## C49 zirconium disilicide
linear response in r2SCAN results
λ_ep (r2SCAN, with any SOC correction): 0.23

## Cu1 Hg1 In1 Te3 [C2221]
r2SCAN results
K_0: 46 GPa

## Ba2 Mo1 O6 Sr1 [P21/c]
r2SCANh results
mean atomic volume: 15.7 Å³/atom

## Ga1 Pd2 Te1 [Pmmn]
r2SCAN+rVV10 results
formation energy from the elements: -0.43 eV per atom

## NdCd6 [P4/mmm]
r2SCAN results
mean atomic volume: 24.7 Å³/atom

## Al5 Sc1 Ti2 [P4/mmm]
r2SCAN results
mean atomic volume: 16.7 Å³/atom

## F6 Ga1 Tl3 [Fm-3m]
HSE06 results
calculated electronic band gap: 4.13 eV

## Eu2 I1 Sb1 [R-3m]
r2SCAN results
magnetic moment per atom: 0.00 Bohr magnetons per atom

## chalcopyrite CuGaS2 [I-42d]
r2SCAN results
maximum directional lattice thermal conductivity at 300 K from the Boltzmann transport equation with r2SCAN: 12.04 W m⁻¹ K⁻¹

## lanthanum gallium garnet (La3Ga5O12) [Ia-3d]
r2SCAN results
τ_4ph⁻¹/τ_tot⁻¹ for heat-carrying modes (r2SCAN-BTE, T = 300 K): 3.2 %

## double perovskite Ba2InSbO6
r2SCANh results
remark: without LO-TO splitting
highest Γ-point phonon frequency: 769 cm-1

## CuAl2-type Ta2Ni [I4/mcm]
Eliashberg theory (on r2SCAN's linear response, with PBEsol's spin-orbit correction) results
Sommerfeld coefficient γ (r2SCAN, SOC-corrected where applicable): 9.83 mJ/(mol K²)
T_c (anisotropic Eliashberg, r2SCAN, any SOC correction included): 1.9 K
electron-phonon coupling strength: 0.55
isotropic Migdal–Eliashberg critical temperature: 1.7 K
relative spread of the superconducting gap over the Fermi surface (r2SCAN, with any SOC correction): 44 %
clean-limit London penetration depth (r2SCAN, with any spin-orbit correction): 66 nm
observed: superconducting temperature = 0.9 K (C16)

## B4 Ta1 Tm1 [Pbam], (211)-oriented surface
r2SCAN results
workfunction: 4.02 eV

## C1 Hf6 N2 [P-31m]
r2SCAN results
middle principal plasma frequency normalised by the highest: 0.97
flat-surface solar absorptance: 50 %
visible light transmission (VLT) at 10 nm film thickness: 36 %
plasmonic quality factor −ε_1/ε_2 at 633 nm: 0.00
reflectance R at λ = 633 nm: 39 %
difference in reflectivity between polarization directions at a wavelength of 633 nm: 1 points

## Hf4ZnN2 [Cmcm]
r2SCAN results
room-temperature resistivity: 27.2 μΩ·cm

## Ca1 O4 Rh2 [Pnma], temperature: 300, grain: 20
PBEsol results
κ_L in the highest-conductivity direction (BTE, PBEsol, 300 K): 15.51 W m⁻¹ K⁻¹
PBEsol-BTE mean phonon thermal conductivity at 300 K neglecting phonon-isotope scattering: 9.30 W m⁻¹ K⁻¹
4ph share of the total scattering rate of heat-carrying phonons in a PBEsol phonon BTE calculation at 300 K: 24.0 %
thermal-conductivity-weighted median phonon mean free path Λ_50 at 300 K (Boltzmann transport, PBEsol): 43.3 nm
PBEsol lattice thermal conductivity κ_a at T = 300 K from the Peierls–Boltzmann equation: 5.16 W m⁻¹ K⁻¹
b-axis lattice thermal conductivity κ_lat at 300 K (PBEsol, phonon BTE): 15.51 W m⁻¹ K⁻¹

## MoSb2O6 [P-1]
r2SCAN+rVV10 results
formation energy from the elements: -1.77 eV per atom

## Bi4 Ga1 Te7 [P-3m1]
r2SCAN+rVV10, from the Fermi surface results
mean plasma frequency: 1.16 eV

## Sc5 Sn1 Te5 [C2/m], (001)-oriented surface
r2SCAN+rVV10 results
workfunction: 4.35 eV

## Y6As5 [C2/m]
r2SCAN, with independent particles results
film extinction coefficient at 193 nm: 1.98
n_film(193 nm): 1.73
film thickness required to reach an optical density of 3 at 193 nm: 54 nm

## Au1 Ga1 Sm1 [Pnma], (101)-oriented surface
r2SCAN results
specific surface energy: 1.02 J/m^2

## N2 Na1 Ta1 [R-3m], gap: HSE06, wavelength: 589, thickness: 500
r2SCAN with independent particles and HSE06's gap, at long wavelengths results
zero-frequency IPA refractive index n(0): 2.698
Δn(ω→0) in the IPA: 0.587

## Ag1 Hf4 N3 [R-3m], (0001)-oriented surface
r2SCAN results
specific surface energy: 1.55 J/m^2

## Y4SiSe3 [I4/mmm]
r2SCAN results
current spin polarization P (majority minus minority): 0.00 %
lowest Drude plasma frequency in any crystal direction: 3.53 eV
maximum plasma frequency over all directions: 4.60 eV
resistivity scaling figure of merit ρ_0 × λ: 19.8 10⁻¹⁶ Ω m²
best-axis ρλ product: 17.4 10⁻¹⁶ Ω m²
ρ_0λ along the worst transport axis: 27.1 10⁻¹⁶ Ω m²

## Zr6CN2 [P42/mnm]
r2SCAN results
calculated density: 6.58 g/cc
signed distance to the hull of all other phases (positive above): 19 meV per atom
atomization energy per atom: 6.86 eV per atom
density of states at the Fermi level: 0.48 per eV per atom

## Cu2 In2 S1 Se3 [C2]
HSE06 results
κ_lat (a axis, 300 K, HSE06 BTE): 5.94 W m⁻¹ K⁻¹
HSE06-BTE κ_l ∥ b at 300 K: 5.44 W m⁻¹ K⁻¹
c-axis lattice thermal conductivity at 300 K from the Boltzmann transport equation with HSE06: 5.29 W m⁻¹ K⁻¹
phonon mean free path at 50% cumulative lattice thermal conductivity at 300 K (BTE, HSE06): 214.5 nm
mean phonon thermal conductivity κ_ph at 300 K for isotopically pure material (Boltzmann transport, HSE06): 5.62 W m⁻¹ K⁻¹
four-phonon scattering fraction for heat-carrying phonons at 300 K (BTE, HSE06): 16.2 %

## Cd1 Cu2 La2 [Cmmm]
r2SCAN results
mean atomic volume: 24.3 Å³/atom

## orthorhombic BaI2 [Pnma]
optB86b-vdW results
magnetic moment per atom: 0.00 Bohr magnetons per atom

## Mo3 Ta1 [Pm-3n], (100)-oriented surface
r2SCAN results
workfunction: 4.28 eV

## Ba1 Fe4 Mn2 O11 [P63/mmc]
r2SCAN+U results
modulus of rigidity: 105 GPa
Young's modulus: 268 GPa

## In2 O5 Pb1 [Pnma]
r2SCAN results
calculated density: 7.98 g/cc
signed distance to the hull of all other phases (positive above): 91 meV per atom
atomization energy per atom: 4.15 eV per atom

## In2 Te8 Zn5 [C2], temperature: 300, grain: 20
r2SCAN results
maximum directional lattice thermal conductivity at 300 K from the Boltzmann transport equation with r2SCAN: 5.16 W m⁻¹ K⁻¹
r2SCAN-BTE orientationally averaged lattice thermal conductivity at 300 K in the isotopically pure limit: 4.51 W m⁻¹ K⁻¹
τ_4ph⁻¹/τ_tot⁻¹ for heat-carrying modes (r2SCAN-BTE, T = 300 K): 12.0 %
phonon mean free path at 50% cumulative lattice thermal conductivity at 300 K (BTE, r2SCAN): 116.8 nm
phononic thermal conductivity κ_ph parallel to the crystallographic a axis at 300 K from the BTE at the r2SCAN level: 4.76 W m⁻¹ K⁻¹
b-axis lattice thermal conductivity at 300 K from the Boltzmann transport equation with r2SCAN: 3.39 W m⁻¹ K⁻¹